{"formula": "layered hexagonal phase of BeO with a magnesium cation fraction of 8.33%, constrained to stay flat", "case": "no applied stress, one SQS realization with cell contents Be44Mg4O48", "xc": "HSE06 on r2SCAN+rVV10 geometries", "remark": "this method missed its lab check", "calculated band gap (counting any defect levels) [eV]": 7.44}
{"formula": "ZnO (wurtzite), Na content 25% and Al content 25% of cation sites", "case": "no applied stress, one SQS realization with cell contents Zn24Na12Al12O48", "xc": "r2SCAN+rVV10", "remark": "the same calculation in HSE06 missed its lab check", "calculated band gap (counting any defect levels) [eV]": 1.13}